Q: What does DFT-HSE06 give for NiPtSr [Imma, no. 74]?
A: The atomic volume is 18 Å³/atom.

Task: estimate the DFT-HSE06 result for CdZnSn2SbP3 [P1] (at 8 GPa).
Answer: calculated E_g (direct) 1.252 eV